Calculated properties

orthorhombic SnSeTe [I212121] | MACE-MPA-0 (machine-learned potential) | volume: 36.3 Å³ per atom
tetragonal Ga3NiSr [I4mm] | PET-OMat-S (machine-learned potential) | formation energy: -0.43 eV per atom
monoclinic VTi5C6 [C2/m] | GGA-PBEsol | density of states within about 0.4 eV of the Fermi level: 0.259 states/eV per atom
tetragonal Cd3Sn2SeTe4 [I4mm] | SevenNet-0 (machine-learned potential) (remark: without LO-TO splitting) | highest zone-center phonon: 139 cm⁻¹
orthorhombic SnAl2Mn3 [Cmmm] | HSEsol | computed band gap: 0.00 eV
TiZr2S5Se [Cm] | HSE06+D3 | computed smallest direct gap: 1.448 eV | hole mass (harmonic mean over directions): 0.327 m_e
monoclinic NbCs2Br6 [C2/m] | r²SCAN | density: 4.359 g/cm³ | mean distance to the nearest neighbour: 2.861 Å | lattice constant a: 13.29 Å | lattice constant b: 7.670 Å | lattice constant c: 7.673 Å | β of the conventional cell: 125.3 °
tetragonal NiMnCeGe2 [I-4m2] | MACE-MPA-0 (machine-learned potential) | volume: 17.5 Å³ per atom
CoNiPt2 [P-6m2] | MACE-MPA-0 (machine-learned potential) | formation energy: -0.03 eV per atom
hexagonal Mn [P63/mmc], at 10 GPa, starting from the P63/mmc structure | DFT-LDA | computed band gap: 0.00 eV; vs experiment: Mn (β, P4132) at ambient pressure: band gap = 0 eV (metallic, no gap)
trigonal ZrCaSeO6 [P312] | BEEF-vdW | bulk modulus: 94 GPa
trigonal WNbCr2N4 [P3m1] | AM05 | computed band gap: 0.00 eV
trigonal RhNiF6 [P-3] | GGA-PBEsol | largest spin moment on one atom: 1.569 μB | energy relative to the R-3 order: 19.43 meV/atom
tetragonal TiHfN2O [I4mm] | GGA-PBEsol | formation energy: -2.17 eV per atom
Ba2CuPd3Zn4 [C222], +2% uniaxial strain along [100] | GGA-PBEsol | density of states within about 0.2 eV of the Fermi level: 0.442 states/eV per atom | energy relative to the unstrained cell: 0.651 meV/atom | uniaxial stress, positive in tension: 0.547 GPa
triclinic C8H6N2O2Te4 [P-1], at 1.5 gigapascals | rVV10 | volume: 13.4 Å³ per atom
In2PSb [P3m1] | r²SCAN | formation energy: -0.24 eV per atom
rhombohedral Hf2V2C3 [R3m] | MACE-MPA-0 (machine-learned potential) | lowest optical phonon at the zone centre (negative if imaginary): 98.26 cm⁻¹
Mo3Cr5 [P4/mmm] | MACE-MPA-0 (machine-learned potential) | lowest optical phonon at the zone centre (negative if imaginary): 77.62 cm⁻¹
HfNiGe2 [Pmn21] | r²SCAN | density of states within about 0.2 eV of the Fermi level: 0.385 states/eV per atom
cubic InCu4Zn [F-43m] | r2SCAN-L | computed band gap: 0.00 eV
tetragonal Al2Ta2Ti [P4/mbm], constrained to the TiMo2Al2 lattice | PBEsol+DMFT | largest lasting moment of a d shell in the paramagnet: 0.125 μB | largest instantaneous moment of a d shell: 1.595 μB | mass enhancement of the quasiparticles: 1.058
tetragonal HgPd6Pt [P4/mmm] | TPSS | density of states within about 0.2 eV of the Fermi level: 1.627 states/eV per atom
PdHgCu3 [C2/c] | OFR2 (remark: doubtful: it includes the strain energy of another functional's geometry) | formation energy: 0.00 eV per atom
tetragonal HfTi3CN3 [P4/mmm] | HSE | elastic constant C33: 548.7 GPa | elastic constant C44: 187.9 GPa | Poisson's ratio (Hill average): 0.219 | longitudinal speed of sound in a polycrystal: 8.511 km/s | transverse speed of sound in a polycrystal: 5.106 km/s | elastic Debye temperature: 776.8 K
rhombohedral Ga4B3As7 [R3] | GGA-PBEsol | volume: 18.3 Å³ per atom
ErCoAlGa [Cmc21] | PET-OMat-S (machine-learned potential) | formation energy: -0.54 eV per atom
Na2AgBiS4 [P2] | GAM | density of states within about 0.4 eV of the Fermi level: 0.420 states/eV per atom
monoclinic WMoNbSSe5 [Cm], biaxial ε∥ = +3.6%, (001) plane | DFT-LDA | density of states within about 0.2 eV of the Fermi level: 0.339 states/eV per atom
orthorhombic PtCoMg4Ba2 [Amm2], ordered, space group Amm2, 67% unlike pairs | r²SCAN | density of states within about 0.4 eV of the Fermi level: 0.565 states/eV per atom | spin polarisation near the Fermi level: -4.61 % | largest spin moment on one atom: 1.796 μB
orthorhombic MnGaCu2Se4 [Aem2] | PBEsol+DMFT (remark: not the ground state) | computed band gap: 0.00 eV
Ni7Au2 [P-62m] | WC | magnetic moment: 0.46 μB per atom